At the GGA-PBEsol level, C2 O6 Sr1 Zn1 in R-3 (-0.75% equibiaxial strain in (10-10)) shows a lowest optical phonon at the zone centre (negative if imaginary) of 77.19 cm⁻¹, a mean electronic relative permittivity of 3.065 and a long-wavelength refractive index (mean over directions) of 1.751.
According to PET-MAD-S 1.6 (machine-learned potential), Ba2AuCu2 in R-3m has a lowest optical phonon at the zone centre (negative if imaginary) of 33.31 cm⁻¹.
At the PET-MAD-S 1.6 (machine-learned potential) level, Mo4 Ta1 Ti1 W2 in R-3m shows a lowest optical phonon at the zone centre (negative if imaginary) of 112.0 cm⁻¹.
At the GGA-PBEsol level, Ca1 F6 W1 in P312 (same cell size and shape as SrWF6) shows a lowest optical phonon at the zone centre (negative if imaginary) of 87.67 cm⁻¹.
According to PET-OMat-S (machine-learned potential), Ca1 Ge2 Pt1 Si1 in I4mm has a lowest optical phonon at the zone centre (negative if imaginary) of 95.55 cm⁻¹.
At the PET-OMAD-S (machine-learned potential) level, Mo1 V1 in Fd-3m shows a lowest optical phonon at the zone centre (negative if imaginary) of 227.5 cm⁻¹.
At the r2SCAN+D3(BJ) level, Se4 Te2 Ti3 in P3m1 shows a lowest optical phonon at the zone centre (negative if imaginary) of 22.48 cm⁻¹.
At the r²SCAN level, Al3 Ir2 Ni1 Ti3 in P-62m ((0001)-plane biaxial strain: +4.5%, cell clamped out of plane) shows a lowest optical phonon at the zone centre (negative if imaginary) of 85.41 cm⁻¹.
According to r2SCAN+D3(BJ), Cl2 F2 V1 in P2/c (at 4.5 gigapascals) has a lowest optical phonon at the zone centre (negative if imaginary) of 89.32 cm⁻¹.
According to EAM (force field), Pd1 Ta8 in I4/mmm has a lowest optical phonon at the zone centre (negative if imaginary) of 63.63 cm⁻¹.
At the r²SCAN level, La1 Pd2 Ti1 Zn1 in I-4m2 shows a lowest optical phonon at the zone centre (negative if imaginary) of 77.61 cm⁻¹.
At the GGA-PBEsol level, Li6 S2 Se1 in I4/mmm (-1.5% equibiaxial strain in (001)) shows a lowest optical phonon at the zone centre (negative if imaginary) of 119.6 cm⁻¹, a mean electronic relative permittivity of 4.140, a long-wavelength refractive index (mean over directions) of 2.035 and a birefringence (extraordinary less ordinary index) of 0.006.
According to PET-OMAD-S (machine-learned potential), In5AlP6 in P3m1 has a lowest optical phonon at the zone centre (negative if imaginary) of 34.05 cm⁻¹, a mean lattice thermal conductivity at 300 K of 29.00 W/(m K), a lattice thermal conductivity across the c axis at 300 K of 31.59 W/(m K), a lattice thermal conductivity along the c axis at 300 K of 23.84 W/(m K) and a mean lattice thermal conductivity at 300 K with a single isotope of each element of 29.13 W/(m K).
At the PET-OMat-S (machine-learned potential) level, ZrIrPtAu in Pmmm shows a lowest optical phonon at the zone centre (negative if imaginary) of 100.0 cm⁻¹.
At the PET-MAD-S 1.6 (machine-learned potential) level, Cs6 S1 Se1 Te2 in P3 shows a lowest optical phonon at the zone centre (negative if imaginary) of 40.54 cm⁻¹.
According to GGA-PBEsol, LaPdCuZn in R3m has a lowest optical phonon at the zone centre (negative if imaginary) of 86.83 cm⁻¹.
At the PET-OMat-S (machine-learned potential) level, Ag2 Ga2 S3 Te1 in C2 (+0.75% equibiaxial strain in (010)) shows a lowest optical phonon at the zone centre (negative if imaginary) of 34.47 cm⁻¹.
According to GGA-PBEsol, C1 Ge3 Nb1 Si3 in R3m has a lowest optical phonon at the zone centre (negative if imaginary) of 49.57 cm⁻¹.
At the MACE-MPA-0 (machine-learned potential) level, Ag1 Cu1 Hg1 S4 Sn1 in I-4 (+1% equibiaxial strain in (100)) shows a lowest optical phonon at the zone centre (negative if imaginary) of 34.97 cm⁻¹.
At the GGA-PBEsol level, Cd1 Mg3 S1 Se2 Te1 in Amm2 shows a lowest optical phonon at the zone centre (negative if imaginary) of 33.63 cm⁻¹.
At the HSE level, Cu3 Hf1 S4 in P-43m shows a lowest optical phonon at the zone centre (negative if imaginary) of 56.63 cm⁻¹.
At the rev-vdW-DF2 level, Ga2Al2As3Sb in C2 shows a lowest optical phonon at the zone centre (negative if imaginary) of 76.46 cm⁻¹.
According to PBEsol+D3, RbKTe in P4/nmm has a lowest optical phonon at the zone centre (negative if imaginary) of 42.15 cm⁻¹.
At the MACE-MPA-0+D3(BJ) (machine-learned potential) level, Ac1 O6 Sc1 Te1 in P312 shows a lowest optical phonon at the zone centre (negative if imaginary) of 93.72 cm⁻¹.